First-principles data

iridium monosilicide [Pnma, No. 62], freestanding [010]-oriented nanowire, 0.74 nm in diameter,, wire stoichiometry Ir5Si5, 10 atoms in the 1D unit cell, temperature 300 K, axial current flow
functional: PBEsol on rescaled r2SCAN geometries
remark: not checked against measurements; functionals differ widely on its moments; its moments gain little, and may vanish with more k-points
ballistic quantum conductance at ΔEF = -0.2 eV: 2.50 G₀
ballistic quantum conductance at ΔEF = -0.1 eV: 3.16 G₀
ballistic quantum conductance at ΔEF = +0.1 eV: 4.33 G₀
ballistic quantum conductance at ΔEF = +0.2 eV: 4.34 G₀